Simulation summary

Within r2SCAN+rVV10, a surface Hf atom (bonded to 6 O, and to N of the adsorbate; 1.5 Å below the adsorbate-free surface's top heavy atom) beside the adsorbed product of the step O-H* + O-Zr(NMe2)3* → (O)2Zr(NMe2)2* + HNMe2 (earlier: Zr(NMe2)4 binds at O-H and loses NMe2 as HNMe2) on monoclinic HfO<sub>2</sub>(-111) hydroxylated to 2.3 bridged and 2.3 terminal OH groups/nm² (coverage 0.76 per nm²) (remark: the product may have lower forms) is found to have a minimum bond distance r<sub>min</sub>(Hf–O) of 2.09 Å, a d<sub>max</sub>(Hf–O) of 2.21 Å and an interatomic distance of the Hf-N bond (substrate to adsorbate) of 2.31 Å.